| compound | space group | method | remark | calculated minimum direct energy gap [eV] |
|---|---|---|---|---|
| Tl2Rb2TeSe | C2/c | DFT-HSE06 | - | 1.274 |
| Pb7S5Se2 | C2/m, #12 | DFT-HSE06 | - | 0.830 |
| Ba3Au2Hg2Sb4 | P-3m1 | CAM-B3LYP | doubtful | 1.315 |
| CuAsSeTe | R-3m, #166 | rVV10 | doubtful: the gap is so narrow that the bands may be crossed or inverted | 0.373 |